{"compound": "diamond cubic elemental silicon", "system": "pair made of a substitutional Se dopant and a substitutional S dopant, charge +1, spin 1/2, about C3v symmetry, nucleus: Si with 4 Si at 2.35 to 2.36 Å, 3.86 Å from the atom with the most spin, mean of 3 alike", "method": "PBEsol on HSE06 geometries", "remark": "probably depends on the cell's size; sensitive to the k-mesh; the isotropic part lacks core polarization", "isotropic part of the ²⁹Si hyperfine tensor [MHz]": -13.3, "axial spin-dipolar term b of the ²⁹Si A-tensor (A∥ = a_iso + 2b) [MHz]": -0.32}
{"compound": "beta-trisilicon tetranitride", "system": "pair made of a Si-on-N antisite defect and C on the N site, charge +1, spin 1/2, on the N site with 3 Si at a mean 1.73 Å and the N site with 3 Si at a mean 1.73 Å, about C1 symmetry, nucleus: Si with 3 N at 1.73 to 1.76 Å and 1 C at 1.86 Å, 2.88 Å from the atom with the most spin", "method": "r2SCAN on HSE06 geometries", "remark": "this charge is never the stable one; the isotropic part lacks core polarization", "isotropic part of the ²⁹Si hyperfine tensor [MHz]": -24.1, "axial spin-dipolar term b of the ²⁹Si A-tensor (A∥ = a_iso + 2b) [MHz]": -1.49}
{"compound": "4H-carborundum", "system": "pair made of vanadium on the Si site and a Si-on-C antisite defect, 4H polytype, charge -1, spin 1, on the quasi-cubic site of C and the quasi-cubic site of Si, about C3v symmetry, nucleus: Si with 4 C at 1.89 to 1.91 Å, 4.33 Å from the atom with the most spin", "method": "r2SCAN on HSE06 geometries", "remark": "the isotropic part lacks core polarization", "isotropic part of the ²⁹Si hyperfine tensor [MHz]": 1.85, "axial spin-dipolar term b of the ²⁹Si A-tensor (A∥ = a_iso + 2b) [MHz]": 0.07}
{"compound": "low quartz (silicon(IV) oxide)", "system": "pair made of Zr on the Si site and Ga on the Si site, charge 0, spin 1/2, about C1 symmetry, nucleus: Si with 4 O at 1.60 to 1.62 Å, 4.18 Å from the atom with the most spin", "method": "DD-PBE0 on HSE06 geometries", "remark": "HSE06, which gave the structure, may spread the hole too far; the isotropic part lacks core polarization", "isotropic part of the ²⁹Si hyperfine tensor [MHz]": -0.43, "axial spin-dipolar term b of the ²⁹Si A-tensor (A∥ = a_iso + 2b) [MHz]": -0.24}
{"compound": "zinc-blende Si₀.₅Ge₀.₅", "system": "Mn on the Si site, an ordered alloy, charge 0, spin 3/2, about C3v symmetry, nucleus: Si with 4 Ge at 2.40 Å, 7.84 Å from the atom with the most spin, mean of 6 alike", "method": "PBEsol on HSE06 geometries", "remark": "may be spin-contaminated; sensitive to the k-mesh; the isotropic part lacks core polarization", "isotropic part of the ²⁹Si hyperfine tensor [MHz]": 0.72, "axial spin-dipolar term b of the ²⁹Si A-tensor (A∥ = a_iso + 2b) [MHz]": 0.40}